First-principles data

amorphous Ge36Sn14S31Te19 | r²SCAN+rVV10 (remark: a learned potential made the glass) | mass per unit volume 4.756 g/cm^3 | modulus of elasticity in tension 31.0 GPa | average atomic coordination 2.96 | mean bond distance 2.587 Å | formation energy per atom -0.144 eV per atom
glassy Se48Ge31S21 | r²SCAN+rVV10 (remark: a learned potential made the glass) | mass per unit volume 3.644 g/cm^3 | modulus of elasticity in tension 14.9 GPa | average atomic coordination 2.62 | mean bond distance 2.331 Å | formation energy per atom -0.209 eV per atom
melt-quenched amorphous Mo72Ti16Si12 | r2SCAN (remark: a learned potential made the glass) | mass per unit volume 8.455 g/cm^3 | average atomic coordination 12.7 | mean bond distance 2.856 Å | formation energy per atom 0.0576 eV per atom
glassy La0.51Al0.34Zr0.15OxNy (N/(N+O) = 0.16) | r²SCAN+rVV10 (remark: a learned potential made the glass) | mass per unit volume 5.254 g/cm^3 | modulus of elasticity in tension 97.9 GPa | average cation coordination 5.63 | mean bond distance 2.270 Å | formation energy per atom -3.20 eV per atom
melt-quenched amorphous Co57P25Ta18 | r2SCAN (remark: a learned potential made the glass) | mass per unit volume 10.25 g/cm^3 | average atomic coordination 11.5 | mean bond distance 2.546 Å | formation energy per atom -0.297 eV per atom
glassy Te40Ge32As18Sb10 | a learned potential | density (d) 5.369 g/cm^3 | number density 32.35 atoms/nm³ | average coordination number Z 3.08
glassy HfO2-TiO2-Al2O3-SiO2 (32.2 mol% TiO2, 17.8 mol% SiO2 and 11.1 mol% Al2O3, balance HfO2) | r²SCAN+rVV10 (remark: a learned potential made the glass) | mass per unit volume 5.584 g/cm^3 | modulus of elasticity in tension 125 GPa | average cation coordination 5.45 | mean bond distance 1.952 Å | formation energy per atom -3.35 eV per atom
glassy Al0.33Sr0.3Hf0.28Zr0.09OxNy (N/(N+O) = 0.22) | r²SCAN+rVV10 (remark: a learned potential made the glass) | mass per unit volume 5.625 g/cm^3 | modulus of elasticity in tension 106 GPa | average cation coordination 5.40 | mean bond distance 2.211 Å | formation energy per atom -2.96 eV per atom
glassy ZrO2-La2O3-Ta2O5-HfO2 (16 mol% La2O3, 12.3 mol% HfO2 and 6.7 mol% Ta2O5, balance ZrO2) | r²SCAN+rVV10 (remark: a learned potential made the glass) | mass per unit volume 6.376 g/cm^3 | modulus of elasticity in tension 122 GPa | average cation coordination 6.60 | mean bond distance 2.224 Å | formation energy per atom -3.65 eV per atom
glassy La0.81Al0.19OxNy (N/(N+O) = 0.1) | r²SCAN+rVV10 (remark: a learned potential made the glass) | mass per unit volume 5.858 g/cm^3 | modulus of elasticity in tension 78.3 GPa | average cation coordination 5.92 | mean bond distance 2.384 Å | formation energy per atom -3.35 eV per atom
glassy La2O3/SiO2-doped HfO2 (7 mol% La2O3 and 5.3 mol% SiO2) | r²SCAN+rVV10 (remark: a learned potential made the glass) | mass per unit volume 8.504 g/cm^3 | modulus of elasticity in tension 127 GPa | average cation coordination 6.26 | mean bond distance 2.142 Å | formation energy per atom -3.70 eV per atom
glassy SiO2-GeO2-BaO (34 mol% GeO2 and 6 mol% BaO, balance SiO2) | r²SCAN+rVV10 (remark: a learned potential made the glass) | mass per unit volume 2.948 g/cm^3 | modulus of elasticity in tension 54.8 GPa | average cation coordination 4.24 | mean bond distance 1.797 Å | formation energy per atom -2.56 eV per atom
glassy Ti0.68Zr0.32O2 | r²SCAN+rVV10 (remark: a learned potential made the glass) | mass per unit volume 4.422 g/cm^3 | modulus of elasticity in tension 122 GPa | average cation coordination 5.97 | mean bond distance 2.013 Å | formation energy per atom -3.41 eV per atom
glassy S83Ge17 | r²SCAN+rVV10 (remark: a learned potential made the glass) | mass per unit volume 2.341 g/cm^3 | modulus of elasticity in tension 10.9 GPa | average atomic coordination 2.34 | mean bond distance 2.164 Å | formation energy per atom -0.103 eV per atom
glassy Nb2O5-Bi2O3-La2O3-ZnO (24.6 mol% ZnO, 21.1 mol% Bi2O3 and 13.2 mol% La2O3, balance Nb2O5) | r²SCAN+rVV10 (remark: a learned potential made the glass) | mass per unit volume 6.128 g/cm^3 | modulus of elasticity in tension 71.3 GPa | average cation coordination 5.78 | mean bond distance 2.168 Å | formation energy per atom -2.60 eV per atom
amorphous Hf58La28Si8Ba6 oxynitride with 14% N | r²SCAN+rVV10 (remark: a learned potential made the glass) | mass per unit volume 7.727 g/cm^3 | modulus of elasticity in tension 107 GPa | average cation coordination 6.19 | mean bond distance 2.261 Å | formation energy per atom -3.36 eV per atom